Simulation summary

[PBEsol] Cd4S2TeSe (Amm2): formation energy = -0.51 eV/atom
[PBEsol] MgCuO2 (Cmme): formation energy = -1.71 eV/atom
[r2SCAN] PbHg2S2Se (P3m1) (remark: doubtful: it includes the strain energy of another functional's geometry): formation energy = -0.26 eV/atom
[rev-vdW-DF2] ReWSe2Te2 (P-6m2): formation energy = -0.06 eV/atom